Simulation summary

compound & space group & method & remark & result \\
\hline
Ti5Nb5Ge6 & Amm2 & r²SCAN & - & average imaginary part of the interband relative permittivity (800–2500 nm) 36 \\
orthorhombic Mo₃AlB₄ & No. 47 & r²SCAN & - & D(EF) 0.33 per eV per atom \\
hexagonal SrCo₂Ga₉ & No. 191 & r²SCAN & - & real dielectric function ε1(633 nm) 0.64; ε″(633 nm) 38 \\
trigonal NaErMgCl₆ & No. 163 & r2SCAN+rVV10 & 4f levels left out & theoretical smallest valence-to-conduction band separation at the same k-point 5.81 eV \\
tetragonal Sr₂MgZn₃In₄ & No. 115 & r²SCAN & - & shear modulus of elasticity 23.2 GPa; Young's modulus 59.8 GPa; lateral contraction ratio ν 0.29; density 5.76 g/cm³; bulk modulus B 47.1 GPa; universal elastic anisotropy (AU) 0.71 \\
Y3AgAl8 & R3m & r²SCAN & - & shortest Al–Al distance 2.73 Å; minimum silver–aluminum bond distance d_min 2.91 Å; minimum yttrium–aluminum bond distance d_min 3.14 Å \\
C8H12BrNO3 & P1 & r2SCAN+rVV10 & - & C44 7.1 GPa; C55 4.3 GPa; C66 8.6 GPa; C14 2.3 GPa; C15 0.2 GPa; C16 0.7 GPa \\
orthorhombic Y₃CrB₇ & No. 63 & r²SCAN & - & bulk modulus B 165 GPa \\
MgZr6In & Pm-3 & r²SCAN & - & ħω_p (intraband, unscreened) 2.78 eV; first (lowest) plasmon energy 15.40 eV; localised surface plasmon Q factor (−ε1/ε2) for 633 nm light 0.47; solar-weighted absorptance of an optically thick sample 33 %; luminous transmittance T_lum for a 10 nm thin film 21 %; average imaginary part of the interband relative permittivity (800–2500 nm) 60 \\
tetragonal CeCdAsN & No. 129 & r²SCAN & - & electron effective mass mn* (density of states) 14 m_e; effective density of states in the conduction band at room temperature 1.3e+21 per cm³; energy separation between the two lowest conduction bands 0.00 eV; effective mass of holes 0.40 m_e; valence-band density-of-states effective mass 0.91 m_e; valence-band effective DOS at room temperature 2.2e+19 per cm³ \\
La8ZnSi2 & C2/m & r²SCAN & - & mean La Bader volume 29.1 Å³; mean Zn Bader volume 31.5 Å³; mean Si Bader volume 32.5 Å³ \\
monoclinic AgMgCr₂O₈ & No. 12 & r²SCAN & - & AFM ordering temperature (TN) 35 K; mean-field estimate of the ordering temperature 54 K; Curie–Weiss θ -25 K; energy span of the magnon dispersion 36 meV; maximum magnon velocity v_max 18 km s⁻¹; slowest magnon speed 5.5 km s⁻¹ \\